Simulation summary

ZrRu₃B (space group Pm3̄m, no. 221) | mBEEF | formation energy: -0.51 eV per atom
Ti₆PdAg (space group Pm3̄, no. 200) | GGA-PBEsol | formation energy: -0.21 eV per atom
1T-GeTe2 (space group P-3m1) | rVV10 | formation energy: 0.03 eV per atom
Y₃ZrCo₆Al₂ (space group R3m, no. 160) | r²SCAN+rVV10 | formation energy: -0.17 eV per atom